crystal & case & functional & result \\
\hline
the transition state of the gas-phase protolysis AlCl3 + HBr → AlBrCl2 + HCl & singlet path & ωB97X-D3(BJ) & Al-Cl distance (breaking bond) 2.24 Å; Al-Cl Mayer bond order (breaking bond) 0.78; H-Br distance (breaking bond) 1.68 Å; H-Br Mayer bond order (breaking bond) 0.49; Al-Br distance (forming bond) 2.42 Å; Al-Br Mayer bond order (forming bond) 0.72 \\
the product complex of the gas-phase ligand exchange InH2Cl + AlH3 → InH3 + AlH2Cl & singlet & ωB97X-D3(BJ) & Al-Cl distance (bond that the reaction forms) 2.10 Å; Al-Cl Mayer bond order (bond that the reaction forms) 1.14 \\
reactant complex (RC) for the ligand-exchange reaction HfH$_2$Cl$_2$ + AlH$_3$ → HfH$_3$Cl + AlH$_2$Cl in the gas phase & S = 0 & ωB97X-D3(BJ) & Al-Cl distance (bond that the reaction forms) 4.26 Å; Al-Cl Mayer bond order (bond that the reaction forms) 0.00 \\
post-reactive complex for Ru(CH$_3$)$_2$Cl$_2$ + Al(CH$_3$)$_3$ → Ru(CH$_3$)$_3$Cl + Al(CH$_3$)$_2$Cl (ligand exchange, gas phase) & triplet multiplicity & ωB97X-D3(BJ) & Al-Cl distance (bond that the reaction forms) 2.27 Å; Al-Cl Mayer bond order (bond that the reaction forms) 0.64 \\
first-order saddle point on the gas-phase ligand-exchange pathway from MoO$_2$(CH$_3$)Cl + Al(CH$_3$)$_3$ to MoO$_2$(CH$_3$)$_2$ + Al(CH$_3$)$_2$Cl & via the spin-singlet route & ωB97X-D3(BJ) & Al-Cl distance (forming bond) 2.15 Å; Al-Cl Mayer bond order (forming bond) 0.94 \\
reactant complex (RC) for the ligand-exchange reaction TiHCl$_3$ + AlH$_3$ → TiH$_2$Cl$_2$ + AlH$_2$Cl in the gas phase & S = 0 & ωB97X-D3(BJ) & Al-Cl distance (bond that the reaction forms) 3.85 Å; Al-Cl Mayer bond order (bond that the reaction forms) 0.00 \\